Simulation summary

With optB88-vdW//rev-vdW-DF2, we obtain for SiCl4 adsorbed on Si-terminated C54-TiSi2(111) precovered with 3.3 (Cp) per nm² (periodic surface cell of 1.82 square nanometres) (remark: the same calculation in rev-vdW-DF2 missed its lab check on clean surfaces; the clean surface's cell may differ in width) an adsorption energy penalty vs. the clean surface (positive = weaker binding) of -0.05 eV.
Calculations on In on Sn's site next to In on Sn's site in rutile SnO2 (space group P42/mnm) (charge -1, spin 1/2, about Cs symmetry) with DD-PBE0 on HSE06 geometries yield a spin population summed over all In atoms of -0.01 electrons, a spin population summed over all O atoms of 1.02 electrons and a spin population summed over all Sn atoms of -0.01 electrons.
Calculations on the reaction O-H* + Ta(NMe2)5 → O-Ta(NMe2)4* + HNMe2 (first ligand exchange) on hydroxylated β-Ga2O3(010) with a terminal-OH coverage of 5.8 per nm² and a bridging-OH coverage of 5.8 per nm² (1.37 nm² simulation cell) with HSE06-D3(BJ)//r²SCAN+rVV10 (remark: r2SCAN+rVV10 missed its lab check on barriers) yield an activation energy with respect to the adsorbed reactant of 0.46 eV and a TS energy vs. separated reactants of -0.64 eV.
With r2SCAN, we obtain for the metal atom (of those within 4 Å) whose 1s level changes most at an O vacancy (charge +2) in a-InGaO (In:Ga = 2:1) (remark: such values missed their lab check, which had only other elements; a learned potential made the glass; some sites include a lasting rearrangement of the glass) a mean absolute nuclear quadrupole coupling constant C_Q of indium-115 across 21 sites where that atom is indium of 268 MHz, a ¹¹⁵In nuclear quadrupole coupling constant C_Q (absolute value, minimum over 21 indium sites) of 72 MHz, a maximum magnitude of the ¹¹⁵In quadrupolar coupling constant C_Q over 21 In sites of 473 MHz, a 1σ dispersion in the magnitude of C_Q (e²qQ/h) for ¹¹⁵In over 21 indium sites of 87 MHz, a mean abs(C_Q) of ¹¹⁵In bonded to 4 O (4 sites) of 337 MHz and a mean abs(C_Q) of ¹¹⁵In bonded to 5 O (12 sites) of 276 MHz.
Calculations on an In vacancy with added H (charge -2; 2.3 Å into the amorphous In3GaZn2O8 from the interface; nearest its centre are H at 0.8 Å, O at 1.0 Å and Zn at 1.5 Å) in a stack of amorphous Al2O3 on amorphous In3GaZn2O8 with PBEsol on HSE06 geometries (remark: atoms' shifts narrowly missed their lab check; one small model of the interface; includes a wider rearrangement of the stack; atoms move off their sites) yield a change in initial-state O 1s binding energy caused by the defect at one atom 1.0 Å from its centre of 0.55 eV, a change in initial-state Zn 2p binding energy caused by the defect at one atom 1.5 Å from its centre of -0.42 eV, a change in initial-state O 1s binding energy caused by the defect at one atom 1.8 Å from its centre of -0.82 eV, a change in initial-state O 1s binding energy caused by the defect at one atom 2.5 Å from its centre of -0.60 eV, a change in initial-state O 1s binding energy caused by the defect at one atom 2.7 Å from its centre of -0.80 eV and a change in initial-state Zn 2p binding energy caused by the defect at one atom 2.7 Å from its centre of -0.48 eV.
Calculations on O at a vacancy of Cu near Cu on Al's site in Cu2Al3 (space group No. 164) (replacing one 1a Al atom) with r2SCAN yield a point-defect relaxation volume from a 180-site supercell calculation of -1.9 Å^3, a distance from the point-defect atom to the closest aluminum atom of 1.77 Å and a Bader net charge of the oxygen atom forming the defect of -1.84 e.
With r²SCAN+rVV10//rev-vdW-DF2, we obtain for cyclo[C(CH3)(Si)CHCHCHCH] on the Si-terminated ZrSi2 (021) facet (axis convention c < a < b) (remark: the same calculation in rev-vdW-DF2 missed its lab check) an E_form (ref. CH4(g), SiH4(g), H2(g)) of 6.08 eV.
With PBEsol (partly with r²SCAN force constants) + T-matrix and Boltzmann transport, we obtain for Ta_i in zinc-blende gallium arsenide (space group No. 216) (net charge: +2, unpaired electrons: 3, free-carrier scattering omitted) (remark: the same calculation in r2SCAN missed its lab check on dopants that give free carriers; the defect's scattering is probably a little low; leaves out scattering by the defect's spin or reorientation) a defect concentration nd that lowers κL by 10% at 300 K of 7.2e+18 per cm³ and a defect concentration nd that lowers κL by 50% at 300 K of 1.1e+20 per cm³.